Computed values

Task: estimate the r²SCAN-L result for the point defect Mg_Zn in ZnRu2Cr in P4/mmm (25% Mg).
Answer: density of states within about 0.4 eV of the Fermi energy 0.857 states/eV per atom

Task: estimate the vdW-DF3-opt2 result for AuIrCa in Imma.
Answer: density of states within about 0.4 eV of the Fermi energy 0.648 states/eV per atom